| Compound | Symmetry | System | Theory | Remark | Hf-177 isotropic HFCC [MHz] | Axial part (A∥ − A_iso)/2 of the ¹⁷⁷Hf hyperfine tensor [MHz] |
|---|---|---|---|---|---|---|
| monoclinic HfO2 | P21/c | interstitial Hf, charge +3, spin 1/2, about C1 symmetry, nucleus: Hf with 7 O at 2.00 to 2.33 Å and 1 Hf at 2.56 Å, 2.56 Å from the atom with the most spin | DD-PBE0 on HSE06 geometries | hardly checked against measurements for such a metal; the orbital term is left out, and may be large; the isotropic part lacks core polarization | 20.7 | 14.3 |